First-principles data

When the reaction In* + 3 F* + Ga(NMe2)3(g) → In vacancy + InF2(NMe2)(g) + GaF(NMe2)2(g) at a top In atom (originally bonded to 3 O and 3 F) on fluorinated bixbyite In2O3(111), with 3.4 F per nm² (1.78 nm² cell) is calculated with rev-vdW-DF2//r²SCAN+rVV10 (remark: r2SCAN+rVV10 missed its lab check on which materials etch), the overall reaction energy per atom removed is 5.15 eV.